DFT results

- 1T-TaSe2 (space group P-3m1), +0.8% uniaxial strain along [11-20]: BEEF-vdW minimum optical phonon frequency ω_min at the Γ point (imaginary modes negative) 136.6 cm-1